First-principles data

1. trigonal CsTa(PO4)2 in No. 147: r2SCAN meta-GGA formation energy from the elements -2.69 eV/atom